When intermetallic RuCu8 (#139) is calculated with r²SCAN, the softest optical mode frequency at q = 0 (negative if unstable) is 141.6 cm⁻¹.
When the gold bismuth telluride AuBiTe2 (#166) is calculated with HSE12, the calculated energy gap is 0.0 eV.
When intermetallic Lu3HfPd4 (#8) (+1.6% [001] uniaxial strain, lateral dimensions fixed) is calculated with PET-OMat-S (machine-learned potential) (remark: without LO-TO splitting), the maximum zone-center phonon frequency (no LO-TO splitting) is 147 cm⁻¹.
In the lab, FeRh2Sn (I4/mmm) shows a saturation moment per atom of 0.76 μB (tetragonally distorted Heusler, from low-field study). We ran GGA-PBEsol on intermetallic FeRh2Sn (#139) and found that its net spin moment is 0.9 μB/atom.
When the strontium silver oxide SrAgO2 (#123) is calculated with HSE06, the bulk modulus B0 is 102 GPa.
We ran HSE06 on NbW4Mo (C2/m) (at 6 GPa) (remark: without LO-TO splitting) and found that its maximum zone-center phonon frequency (no LO-TO splitting) is 289 cm⁻¹.
When ZnCd3S3Te (#6) (under biaxial strain of +1% in the (010) plane, other dimensions fixed) is calculated with MN15-L, the calculated energy gap is 1.2 eV.
When BiRb2SbO4 (#5) (+3% [100] uniaxial strain, lateral dimensions fixed) is calculated with CHGNet 0.3.0+D3(BJ) (machine-learned potential), the strain energy Es is 1.882 meV/atom and the σ (uniaxial, tension positive) is 0.918 GPa.
When alpha-tungsten carbide (ε_[0001] = +2.4%, uniaxial) is calculated with r²SCAN, the softest optical mode frequency at q = 0 (negative if unstable) is 514.9 cm⁻¹.
When the nickel copper telluride NiCuTe (#216) is calculated with HSE06, the formation enthalpy is -0.2 eV atom⁻¹.
We ran HSE06 on Pb3ZnSe4 (P4/mmm) and found that its calculated minimum direct energy gap is 0.587 eV and its mh* (harmonic average over directions) is 0.126 m0.
When Nb4Ni (Fmmm) is calculated with HSE06, the mean atomic volume is 16 Å³/atom.
When CaZnGa4O8 (F-43m) is calculated with PET-MAD-S 1.6 (machine-learned potential), the average lattice thermal conductivity at 300 K is 6.369 W/(m K) and the direction-averaged lattice contribution to the thermal conductivity at 300 K with every element isotopically pure is 6.406 W/(m K).
We ran HISS on SnSb2Te4 (#166) (-1.2% biaxial strain parallel to (0001)) and found that its calculated energy gap is 0.6 eV.
We ran r²SCAN on Ti3Al5 (Cmmm) and found that its resistivity ρ at 300 K is 23 μΩ cm.
When LaInTe2 (R3m) (-2% uniaxial strain along [11-20]) is calculated with r²SCAN, the εs is 29.